{"formula": "amorphous SiO2 with 4.1 OH per nm²", "case": "reaction O-H* + Si(nBu)(OH)3 → O-Si(nBu)(OH)2* + H2O (Si(nBu)(OH)3 = butyltrihydroxysilane), 1.45 nm² cell, gas at 10 Pa", "xc": "transition-state theory on rev-vdW-DF2//r2SCAN+rVV10", "remark": "this method missed its lab check on sticking probabilities; one patch of a glass that a learned potential made; the slab has a lower form; with estimated vibrations", "log10 k_fwd (k_fwd in s⁻¹, adsorbed reactant) at 250 °C": 1.2}
{"formula": "amorphous HfO2 surface with an OH density of 6.7 nm⁻²", "case": "reaction [C5H13O2Si]* + Ru(EtCp)2 → EtCp* + [C5H13O2Si]Ru(EtCp)* (Ru(EtCp)2 = bis(ethylcyclopentadienyl)ruthenium) at a full inhibitor layer of trimethoxy(propyl)silane (bound by Si(nPr)(OMe)3 + H* → SiC5H13O2* + CH4O; 2.5 per nm²), at a gas pressure of 10 Pa, in a 1.19 nm² simulation cell", "xc": "transition-state theory on ωB97M-V//r2SCAN+rVV10", "remark": "not checked against measurements; from a constrained structure, not a true saddle; one patch of a glass that a learned potential made; with estimated vibrations", "log10 k_fwd (k_fwd in s⁻¹, adsorbed reactant) at 250 °C": -33.4}
{"formula": "amorphous Al2O3 with 7.2 OH per nm²", "case": "reaction SnCl4 → SnCl3* + Cl*, 1.11 nm² cell, gas at 10 Pa", "xc": "transition-state theory on ωB97M-V//r2SCAN+rVV10", "remark": "r2SCAN+rVV10 missed its lab check on sticking probabilities; one patch of a glass that a learned potential made; other bonds change too; the slab has a lower form; with estimated vibrations", "log10 k_fwd (k_fwd in s⁻¹, adsorbed reactant) at 250 °C": 5.8}
{"formula": "bare (0001) face of ruthenium", "case": "reaction Hf(NMe2)4 → C8H23HfN4* + H* (by C-H scission; Hf(NMe2)4 = tetrakis(dimethylamido)hafnium) at a full inhibitor layer of (dimethylamino)trimethylsilane (bound by SiMe3(NMe2) → SiC5H14N* + ½ H2; 1.9 per nm²), less one molecule per cell,, at a gas pressure of 10 Pa, in a 1.57 nm² simulation cell", "xc": "transition-state theory on optB88-vdW//r2SCAN+rVV10", "remark": "not checked against measurements; an unconfirmed saddle; the inhibitors move aside, over an unknown barrier; with estimated vibrations", "log10 k_fwd (k_fwd in s⁻¹, adsorbed reactant) at 250 °C": 12.8, "log10 of the reverse rate constant in s⁻¹ at 250 °C": 4.0, "log10 of the reaction probability at 250 °C": 0.0}
{"formula": "amorphous Si3N4 with surface densities of 4.3 NH2 and 4.3 NH per nm²", "case": "reaction [CH3O3S]* + HfCl4 → Cl* + [CH3O3S]HfCl3 at a full inhibitor layer of methanesulfonic acid (bound by MeSO3H + NH2* → CH3SO3* + NH3; 3.4 per nm²), less one molecule per cell,, at a gas pressure of 10 Pa, in a 1.16 nm² simulation cell", "xc": "transition-state theory on HSE06-D3(BJ)//r2SCAN+rVV10", "remark": "not checked against measurements; its edge-sharing tetrahedra may be unusually reactive; one patch of a glass that a learned potential made; the slab has a lower form; with estimated vibrations", "log10 k_fwd (k_fwd in s⁻¹, adsorbed reactant) at 250 °C": -5.8}